Simulation summary

| Crystal | System | Theory | Remark | Adsorption energy before reaction (negative if bound) [eV] |
|---|---|---|---|---|
| alpha-cristobalite SiO<sub>2</sub> (101) surface, single silanol coverage 4.9 /nm² | reaction O-Zr(NMe2)3* + O3 → O-Zr(NMe2)2(NMeCH2-OOOH)* (oxidant's insertion; following O-H* + Zr(NMe2)4 → O-Zr(NMe2)3* + HNMe2; the grafted Zr is bonded to one O and one OH of the surface), 1.63 nm² surface cell | HSE06-D3(BJ)//r2SCAN+rVV10 | not checked against measurements; an electron probably moves on adsorption; its electronic state is in doubt; the starting surface has a lower form; the surface has already gained unpaired spins | -1.65 |